Computed values

monoclinic HfO₂, B dopant on a Hf site, total magnetic moment 2 μB for q = +1 and 1 μB for q = 0
functional: DD-r2SCAN
remark: it has rearranged away from the named sites; the same atoms are lower as another defect; the host also self-traps holes; from an extrapolated curve; such barriers missed their lab check, and real ones can be far lower
classical h⁺ capture barrier (CCD curve crossing, q_initial = 0): 0.02 eV
Marcus barrier for hole capture in charge state 0: 0.03 eV

α-quartz SiO2 (P3221), C on O's site, net spin 1 μB at charge +1 and 2 μB at charge 0, in a metastable form at charge +1
functional: DD-r2SCAN
remark: one charge is never the lowest (negative U); such barriers missed their lab check, and real ones can be far lower
classical h⁺ capture barrier (CCD curve crossing, q_initial = 0): 0.66 eV
Marcus barrier for hole capture in charge state 0: 0.48 eV

β-Si₃N₄, As dopant on a N site, on N bonded to 3 Si at 1.74 Å on average, magnetization 1 μB per cell at charge +1 and 0 μB per cell at charge 0, not the lowest-energy form at charge +1
functional: DD-r2SCAN
remark: one charge is never the lowest (negative U); from an extrapolated curve; such barriers missed their lab check, and real ones can be far lower
classical h⁺ capture barrier (CCD curve crossing, q_initial = 0): 0.06 eV

corundum (Al₂O₃), Al vacancy defect, total magnetic moment 1 μB for q = -2 and 0 μB for q = -3
functional: DD-r2SCAN
remark: from an extrapolated curve; such barriers missed their lab check, and real ones can be far lower
classical h⁺ capture barrier (CCD curve crossing, q_initial = -3): 0.39 eV

diamond cubic Si (Fd-3m), Co on Si's site, net spin 1 μB at charge 0 and 2 μB at charge -1
functional: r2SCAN meta-GGA
remark: may be a broken-symmetry spin state; the carrier changes its orbital on the way; from an extrapolated curve; such barriers missed their lab check, and real ones can be far lower
classical e⁻ capture barrier (CCD curve crossing, q_initial = 0): 0.10 eV

InGaZnO₄ (P2/m, #10), Sn–H defect pair (Sn_Ga–Hᵢ), ordered cation arrangement, net magnetization 1 μB (q = +1), 0 μB (q = 0), local-minimum rather than ground-state structure for q = +1
functional: r2SCAN meta-GGA
remark: one charge is never the lowest (negative U); the pair isn't bound at some charges; the carrier changes its orbital on the way; from an extrapolated curve; such barriers missed their lab check, and real ones can be far lower
classical h⁺ capture barrier (CCD curve crossing, q_initial = 0): 0.06 eV

GaN, Ti at an interstitial site, total magnetic moment 1 μB for q = +3 and 2 μB for q = +2
functional: HISS
remark: one vibration describes it poorly; such barriers missed their lab check, and real ones can be far lower
classical e⁻ capture barrier (CCD curve crossing, q_initial = +3): 0.33 eV
Marcus electron-capture barrier, q = +3: 0.20 eV
Marcus barrier for hole capture in charge state +2: 0.30 eV

monoclinic ZrO₂, Rh dopant on a Zr site, total magnetic moment 1 μB for q = 0 and 0 μB for q = -1
functional: HSE06 hybrid DFT
remark: the host also self-traps holes; from an extrapolated curve; such barriers missed their lab check, and real ones can be far lower
classical h⁺ capture barrier (CCD curve crossing, q_initial = -1): 0.43 eV

beta-Ga2O3 (C2/m), Fe on Ga's site, on the Ga site with 6 O neighbours at a mean 2.00 Å, net spin 5 μB at charge 0 and 4 μB at charge -1
functional: DD-r2SCAN
remark: this level is far from its measurements; such barriers missed their lab check, and real ones can be far lower
classical e⁻ capture barrier (CCD curve crossing, q_initial = 0): 0.00 eV
Marcus electron-capture barrier, q = 0: 0.00 eV

wurtzite ZnO (P63mc), Mn on Zn's site, net spin 3 μB at charge +2 and 4 μB at charge +1
functional: r2SCAN meta-GGA
remark: one charge would lose its carrier to a band; from an extrapolated curve; such barriers missed their lab check, and real ones can be far lower
classical e⁻ capture barrier (CCD curve crossing, q_initial = +2): 0.05 eV
Marcus electron-capture barrier, q = +2: 0.10 eV
Marcus barrier for hole capture in charge state +1: 0.30 eV

4H-SiC (P6₃mc, #186), P–vacancy defect pair (P_C–Vac_Si), C on h and Si on k, m = 1 μB at charge -2, m = 0 μB at charge -3, q = -3 in a metastable configuration
functional: HISS
remark: the same atoms are lower as another defect; such barriers missed their lab check, and real ones can be far lower
classical e⁻ capture barrier (CCD curve crossing, q_initial = -2): 0.02 eV
Marcus electron-capture barrier, q = -2: 0.02 eV

AlN, N-on-Al antisite, M_tot = 0 μ_B at q = 0, M_tot = 1 μ_B at q = -1, metastable state at q = 0
functional: HISS
remark: a lower electronic state was found; such barriers missed their lab check, and real ones can be far lower
classical e⁻ capture barrier (CCD curve crossing, q_initial = 0): 1.63 eV
Marcus electron-capture barrier, q = 0: 1.20 eV
classical h⁺ capture barrier (CCD curve crossing, q_initial = -1): 0.66 eV
Marcus barrier for hole capture in charge state -1: 0.38 eV